Simulation summary

We ran DFT (r2SCAN) on rhombohedral CoPd₂Pt₂ intermetallic [No. 166] and found that its modulus of rigidity is 84 GPa and its elastic modulus (E) is 223 GPa.

We ran DFT (r2SCAN) on rhombohedral La₄IrP₂F₂ [No. 166] and found that its modulus of rigidity is 39 GPa and its elastic modulus (E) is 100 GPa.

When orthorhombic Ca₂BN₂H [No. 62] is calculated with DFT (r2SCAN), the modulus of rigidity is 27 GPa and the elastic modulus (E) is 71 GPa.

When tetragonal SmNi₄Sb₂ (samarium nickel antimonide) [No. 140] is calculated with DFT (r2SCAN), the modulus of rigidity is 38 GPa and the elastic modulus (E) is 104 GPa.

We ran r²SCAN+rVV10 on monoclinic Bi₂S (bismuth sulfide) [No. 10] and found that its modulus of rigidity is 16 GPa and its elastic modulus (E) is 41 GPa.

When orthorhombic NaAlTe₂ (sodium aluminum telluride) [No. 43] is calculated with r²SCAN+rVV10, the modulus of rigidity is 11 GPa and the elastic modulus (E) is 29 GPa.

When tetragonal ordered Hg₀.₈Cd₀.₂Se [No. 119] is calculated with r²SCAN+rVV10, the modulus of rigidity is 13 GPa and the elastic modulus (E) is 35 GPa.

We ran DFT (r2SCAN) on tetragonal CaPd₉Hg₂ intermetallic [No. 139] and found that its modulus of rigidity is 31 GPa and its elastic modulus (E) is 87 GPa.